Calculated properties

crystal	system	method	remark	result
Si(111):H (1 H per top Si) + 2.6 HF/nm²	recoil ejection of F from the surface, outermost F coordinated to 1 Si of the surface, kicked straight out along the normal, lateral cell area 1.15 nm², 0 K	r2SCAN+rVV10 on r2SCAN geometries	the same calculation in r2SCAN missed its lab check on differences between elements' cohesive energies	frozen-atom removal energy (to take neutral F far away with every atom frozen) 6.80 eV
(001) face of monoclinic HfO₂, reconstructed while bare and then modified by replacing O with 2 Br at 2.8 per nm²	recoil ejection of HfBr from the surface, collective outward-normal kick to HfBr, 3 Hf-O and 1 Hf-Br surface bonds, Hf 2.47 Å below the highest atom, 1.06 nm² cell, 0 K	RPBE on r2SCAN geometries	not checked against measurements	frozen-atom removal energy (to take neutral HfBr far away with every atom frozen) 15.75 eV